DFT results

monoclinic YbGa₄ (C2/m)
functional: r²SCAN
formation enthalpy: -0.43 eV per atom